Calculated properties

| Compound | System | observed | Method | Static dielectric constant κ |
|---|---|---|---|---|
| B2 cesium chloride | +1.5% biaxial strain in the (001) plane, other dimensions held | unstrained CsCl (CsCl structure, Pm-3m): static permittivity 6.98 (300 K) | GGA-PBE | 11.9 |